Computed values

| Compound | Case | Theory | Remark | Result |
|---|---|---|---|---|
| Y_W in a-WN | avg. over sites | RPBE on r²SCAN geometries | not checked against measurements; a learned potential made the glass; only 2 sites gave a value; sites were chosen for an easy hop of the host's atom | ΔE‡ for the hop into a neighboring W vacancy 0.35 eV; E$_{a}$(vacancy hop) − E$_{a}$(W self-hop), from barrier difference minus vacancy binding -1.08 eV |
| Ag_W in a-W$_{36}$Si$_{14}$N$_{50}$ | avg. over sites | PBEsol on r²SCAN geometries | not checked against measurements; a learned potential made the glass; some hops end in hardly any well; the glass settled further at some sites; sites were chosen for an easy hop of the host's atom | ΔE‡ for the hop into a neighboring W vacancy 0.48 eV |